Crystal & Symmetry & System & lab value & Theory & Remark & Electron affinity χ [eV] \\
\hline
TiGe2O6 & C2 & (001) surface, 5.9 Å film & - & LDA+U & - & 5.34 \\
alpha-cristobalite SiO$_2$ & - & (001) face, 5.2 Å thick & SiO2 (amorphous): electron affinity = 0.9 eV (300 K, approximate) & HSE06 & - & 3.94 \\
MnBi$_2$Te$_4$ & R-3m, rhombohedral & isolated sheet, 1 layer thick & - & PBE+D3(BJ) & - & 4.07 \\
CdGeI$_4$ & Pm, monoclinic & isolated sheet, 3-layer stack & - & PBE+D3(BJ) & - & 3.96 \\
HfSSe & P3m1, trigonal & isolated sheet, 2-layer stack & - & PBEsol & doubtful & 5.32 \\
Al$_2$NP & R3m, rhombohedral & (11-20) face, 3.5 Å thick & - & HSE06 & - & 2.91 \\
SnSb$_2$S$_2$Te$_2$ & R3m, rhombohedral & isolated sheet, 1 layer thick & - & optB88-vdW & doubtful & 3.47 \\
BiSbTe$_3$ & P2$_1$/m, monoclinic & isolated sheet, 2-layer stack & - & PBE+D3(BJ) & - & 4.35 \\
(112̄0) KSn₂AsBr₂ surface & P6̄m2 & 4.2 Å thick film & - & HSE06 & - & 3.02 \\
zinc-blende AlAs & F-43m & (110) surface, 12.2 Å film & AlAs (zincblende, F-43m): electron affinity = 3.5 eV (298 K) & PBEsol & - & 4.44 \\
Ga$_2$TeSe & - & isolated sheet & - & HSE06@PBE & doubtful & 3.70 \\
rosiaite (PbSb$_2$O$_6$) & - & (11-20) face, 8.1 Å thick & - & WC & - & 4.85 \\
Zn3S2Se & P3m1 & (11-20) surface, 5.8 Å film & - & LDA & - & 3.95 \\
Hf$_2$N$_2$ClBr & R3m, rhombohedral & isolated sheet, 1 layer thick & - & PBE & doubtful & 4.20 \\
Cu$_2$SO$_4$ & Fddd, orthorhombic & isolated sheet, 1 layer thick & - & r2SCAN+D3(BJ) & - & 3.01 \\
MgZn2O3 & Imm2 & (010) surface, 14.5 Å film & - & PBE & - & 4.49 \\